Calculated properties

crystal, symmetry, system, theory, thermopower at 300 K for a doping level of 1e+18 cm⁻³ [uV/K], thermopower at 300 K for a doping level of 1e+19 cm⁻³ [uV/K], thermopower at 300 K for a doping level of 1e+20 cm⁻³ [uV/K], thermopower at 300 K for a doping level of 1e+21 cm⁻³ [uV/K]
monoclinic SrB2S4, P2_1/c, negative charge carriers (e⁻), r2SCAN + spin-orbit coupling, -596, -400, -218, -82